Computed values

step CH3OH* → CH2OH* + H* on hfac-precovered Ru(0001) (1.3 hfac/nm²), 1.59 nm² cell, hfac: hexafluoroacetylacetonate / r2SCAN+rVV10//rev-vdW-DF2 (remark: the same calculation in rev-vdW-DF2 missed its lab check on clean surfaces' barriers) / forward barrier Ea,fwd, referenced to the adsorbed reactant 0.76 eV / activation barrier for the back reaction starting from separately adsorbed products 1.01 eV
surface reaction CHNH2_ads → NH2_ads + CH_ads on Ni2Al3(10-11), Al termination / optB88-vdW//rev-vdW-DF2 (remark: the same calculation in rev-vdW-DF2 missed its lab check) / forward barrier Ea,fwd, referenced to the adsorbed reactant 0.85 eV
dissociation of adsorbed CH3OH into adsorbed CH2OH and H on O-precovered Mo(110) (8.0 O atoms per nm²), 1.12 nm² of surface per periodic cell / r2SCAN+rVV10//rev-vdW-DF2 (remark: the same calculation in rev-vdW-DF2 missed its lab check on clean surfaces' barriers) / forward barrier Ea,fwd, referenced to the adsorbed reactant 1.12 eV / activation barrier for the back reaction starting from separately adsorbed products 1.16 eV / transition-state destabilisation relative to the clean surface, both energies referenced to the gas (positive = less stable) 0.32 eV
the reaction Co(acac)2* → Co(CH3C(O)CHC(CH2)O)(acac)* + H* on Co/Si-terminated CoSi(100) precovered with 5.1 CH3 per nm², 1.56 nm² cell, acac: acetylacetonate / RPBE//rev-vdW-DF2 (remark: the reactant is unbound in this method, so this means little) / forward barrier Ea,fwd, referenced to the adsorbed reactant 3.04 eV
reaction Al(N(CH3)2)2* → Al(N(CH3)2)* + N(CH3)2* on Al-terminated D023-ZrAl3(110) / rev-vdW-DF2 (remark: this method missed its lab check) / forward barrier Ea,fwd, referenced to the adsorbed reactant 0.88 eV
CH3C(CH)OH* → CH3C(CH)O* + H* step on a η2-CuAl(001) slab with Al/Cu termination, Miller indices referred to axes b < c < a / RPBE//rev-vdW-DF2 / forward barrier Ea,fwd, referenced to the adsorbed reactant 0.46 eV
cleavage of Si2Cl6* to 2 SiCl3* on Si-terminated tetragonal MoSi2(112) at 9.7 nm⁻² O precoverage, 1.24 nm² of surface per periodic cell / optB88-vdW//rev-vdW-DF2 (remark: the same calculation in rev-vdW-DF2 missed its lab check on clean surfaces' barriers; the surface itself rearranges; the layer rearranges into a lower form than its reference; counts from the reactant's rearranged layer; the top may be too high, as its layer is in a higher form than the reactant's; the search may have missed a lower arrangement of the layer; may include a further rebuilding of the surface; a lower path may have been missed; only an estimate, as no saddle converged) / forward barrier Ea,fwd, referenced to the adsorbed reactant 1.87 eV
AlI3* → AlI2* + I* on Al/Co-terminated CoAl(110) with 3.3 preadsorbed CH2CHCH2 per nm², 0.91 nm² of surface per periodic cell / optB88-vdW//rev-vdW-DF2 (remark: the same calculation in rev-vdW-DF2 missed its lab check on clean surfaces' barriers; the barrier may be too high, as the path starts above the reactants' lowest state; the saddle has no imaginary mode on a rigid slab) / forward barrier Ea,fwd, referenced to the adsorbed reactant 1.38 eV / transition-state level on the energy profile, with the gas-phase reactant as zero -0.54 eV / transition-state destabilisation relative to the clean surface, both energies referenced to the gas (positive = less stable) 2.73 eV
reaction Ir(C2H4)2(acac)* → Ir(CH3C(O)CC(CH3)O)(C2H4)2* + H* on Ir(111) precovered with 6.2 CH3 per nm², 1.61 nm² cell, acac: acetylacetonate / RPBE//rev-vdW-DF2 (remark: the reactant is unbound in this method, so this means little) / forward barrier Ea,fwd, referenced to the adsorbed reactant 3.92 eV
reaction Ni(dmap)2* → Ni(CH3N(CH3)CH2C(CH3)O)(dmap)* + H* on Ni/Si-terminated NiSi(111) precovered with 3.9 I per nm², 1.54 nm² cell, dmap: 1-dimethylamino-2-propoxide / r2SCAN+rVV10//rev-vdW-DF2 (remark: the same calculation in rev-vdW-DF2 missed its lab check on clean surfaces' barriers; the saddle has no imaginary mode on a rigid slab) / forward barrier Ea,fwd, referenced to the adsorbed reactant 2.24 eV
reaction Rh(Me-amd)(CO)2* → Rh(Me-amd)(CO)* + CO* on Rh(111) precovered with 5.7 NH per nm², 1.57 nm² cell, Me-amd: N,N'-dimethylacetamidinate / r2SCAN+rVV10//rev-vdW-DF2 (remark: the same calculation in rev-vdW-DF2 missed its lab check on clean surfaces' barriers; the slab's lower magnetic state isn't used) / forward barrier Ea,fwd, referenced to the adsorbed reactant 0.27 eV / transition-state level on the energy profile, with the gas-phase reactant as zero -2.59 eV / transition-state destabilisation relative to the clean surface, both energies referenced to the gas (positive = less stable) 1.37 eV
elementary step C2H6* → 2CH3* on RuAl(110) (Al/Ru-terminated) / r2SCAN+rVV10//rev-vdW-DF2 (remark: the same calculation in rev-vdW-DF2 missed its lab check; only an estimate, as no saddle converged; the slab's lower magnetic state isn't used) / forward barrier Ea,fwd, referenced to the adsorbed reactant 2.23 eV / transition-state level on the energy profile, with the gas-phase reactant as zero 1.78 eV
the reaction Hf(CpH)(NH2)Cl* → Hf(NH2)Cl* + CpH* on Hf/N-terminated HfN(100) / r2SCAN+rVV10//rev-vdW-DF2 (remark: the same calculation in rev-vdW-DF2 missed its lab check; the barrier may be too low, as DFT didn't follow the whole path) / forward barrier Ea,fwd, referenced to the adsorbed reactant 1.75 eV
reaction SiH3N(CH3)2* → N(CH3)2* + SiH3* on Ru/Si-terminated CsCl-type RuSi(110) precovered with 2.1 tmm per nm², 0.97 nm² cell, tmm: trimethylenemethane / rev-vdW-DF2 (remark: this method missed its lab check on clean surfaces' barriers; an adsorbed state may be short-lived; it may split as it lands; the layer rearranges into a higher form than its reference, and a lower one may exist; only an estimate, as no saddle converged) / forward barrier Ea,fwd, referenced to the adsorbed reactant 1.65 eV
SiH3N(CH3)2* → SiH2N(CH3)2* + H* on Co/Si-terminated CoSi2(110) / RPBE//rev-vdW-DF2 (remark: an adsorbed state has a lower form, perhaps behind a barrier; it probably has a faster way to split; DFT didn't follow the whole path; the reactant is unbound in this method, so this means little) / forward barrier Ea,fwd, referenced to the adsorbed reactant 0.07 eV
the reaction SiBr3* → SiBr2* + Br* on Si-terminated Mo5Si3(110) / optB88-vdW//rev-vdW-DF2 (remark: the same calculation in rev-vdW-DF2 missed its lab check; further bonds break past the saddle) / forward barrier Ea,fwd, referenced to the adsorbed reactant 0.16 eV